First-principles data

Calculations on tetragonal In2AgPSe2 (space group I-4m2) with GGA-PBEsol yield a GH of 18.32 GPa, a VRH Young's modulus of 49.70 GPa, an elastic stiffness constant C11 of 88.90 GPa, an elastic stiffness constant C12 of 34.09 GPa, an elastic stiffness constant C13 of 49.78 GPa and an elastic stiffness constant C33 of 74.60 GPa.